Computed values

Calculations on VTi₂ZrHfN₅ in Imm2, orthorhombic with DFT-r2SCAN (remark: doubtful: it includes the strain energy of another functional's geometry) yield a mixing energy relative to Zr₂Ti₂VN₅ and Hf₂Ti₂VN₅ in the Imm2 structure of -1.184 meV per atom.